Formula & System & Functional & Remark & Core-level O 1s binding energy (from the vacuum level of the adsorbate-free surface, calibrated to one measured line) [eV] & Core-level O 1s binding-energy shift (relative to the substrate's own line) [eV] \\
\hline
α-cristobalite SiO2(101) with 4.9 single silanols per nm² & surface O atom (bonded to Si, and to Hf of the adsorbate; 0.3 Å below the adsorbate-free surface's top heavy atom) beside the adsorbed product of the step O-HfCl3* + H2Se → O-HfCl2(SeH)* + HCl (earlier: HfCl4 binds at O-H and loses Cl as HCl), coverage 0.61 per nm² & PBEsol ΔSCF on r2SCAN+rVV10 geometries & its lab check passed, but had no case like this; the product may have lower forms & 537.18 & -0.77 \\